Simulation summary

compound & space group & system & theory & remark & substitutional energy [eV] \\
\hline
brownmillerite dicalcium aluminate & - & Co substituting for Ca, substituted fraction x = 1/8 & HSE06 hybrid DFT & - & 3.85 \\
K2O6RuTa & Fm-3m & Mo substituting for Ta, substituted fraction x = 1/4 & SCAN & not the ground state; doubtful: it includes the strain energy of another functional's geometry & 2.39 \\
fct CoPt & - & Ca substituting for Pt, substituted fraction x = 1/16 & r2SCAN meta-GGA & doubtful: it includes the strain energy of another functional's geometry & 1.56 \\
galena (lead sulfide) & - & Pd substituting for Pb, substituted fraction x = 1/16 & HSE06 hybrid DFT & doubtful: it includes the strain energy of another functional's geometry & 2.59 \\
Cd3SeTe2 & Cm & As substituting for Te (site 3 of 4), substituted fraction x = 1/12 & r2SCAN meta-GGA & - & 1.65 \\
Cd2SnSi2O8 & C2/m & S substituting for O (site 2 of 4), 1 in 16 & GGA-PBEsol & - & 3.63 \\
AuAg2 & Fddd & Cu substituting for Au, 1 in 8 & GGA-PBEsol & - & 0.44 \\
B2 AlPd & Pm-3m & Au substituting for Pd, substituted fraction x = 1/16 & HSE06 hybrid DFT & - & 1.34 \\